Simulation summary

interstitial H in amorphous In-Sn-Zn oxide (In:Sn:Zn = 3:1:2) (charge -1, with H bonded to Sn at 1.73 Å, and 2.28 Å from the nearest O) was studied in r²SCAN (remark: a learned potential made the glass; this method's wavenumbers just missed their lab check), where its highest harmonic wavenumber of H equals 1804 cm-1 and its q_Bader(H) equals -0.35 e.
interstitial hydrogen in amorphous aluminum tin zinc oxide (Al:Sn:Zn = 1:2:4) (charge: -1, H–Sn bond: 1.80 Å, H–Zn bond: 2.07 Å, nearest O to H: 2.31 Å) was studied in r²SCAN (remark: a learned potential made the glass; this method's wavenumbers just missed their lab check), where its highest harmonic wavenumber of H equals 1666 cm-1 and its q_Bader(H) equals -0.47 e.
an O vacancy holding one H in amorphous In-Ta oxide (In:Ta = 5:1) (charge +1, with H bonded to In at 2.02 Å, In at 2.14 Å, In at 2.29 Å, and 2.54 Å from the nearest O) was studied in r²SCAN (remark: a learned potential made the glass; this method's wavenumbers just missed their lab check), where its highest harmonic wavenumber of H equals 1103 cm-1 and its q_Bader(H) equals -0.50 e.
Within r²SCAN, an O vacancy occupied by a single H atom in amorphous In-W-Zn-O (In:W:Zn = 3:1:2) (charge: +1, H–W bond: 1.93 Å, H–In bond: 1.96 Å, nearest O to H: 2.38 Å) (remark: a learned potential made the glass; this method's wavenumbers just missed their lab check) is found to have a highest harmonic wavenumber of H of 1321 cm-1 and a q_Bader(H) of -0.45 e.